Within r²SCAN+rVV10, V_O near the interface of amorphous HfO2 deposited on monolayer WSe2 (3.5 Å into the amorphous HfO2 from interface 2, at a site bonded to 4 Hf) (remark: one site in one model; one charge is only metastable; not converged with the cell's size; a lower structure may be missing; the same calculation in HSE06 missed its lab check) is found to have a +2/+1 transition energy above the valence-band top of single-layer WSe2 of 2.10 eV.

an O dangling bond (one Al back-bond) near the a-Al2O3/1L-WSe2 interface (1.2 Å into the amorphous Al2O3 from interface 2) was studied in HSE06+D3(BJ) (remark: one site in one model; one charge is only metastable; the glass itself may hold the carrier; not converged with the cell's size; this method missed its lab check), where its +1/0 transition energy above the valence-band top of single-layer WSe2 equals -0.77 eV, its transition level below conduction band of monolayer WSe2 (+1/0) equals 2.52 eV, its +1/0 CTL referenced to the VBM of amorphous Al2O3 equals 1.45 eV and its trap level (+1/0) below EC of a-Al2O3 equals 3.99 eV.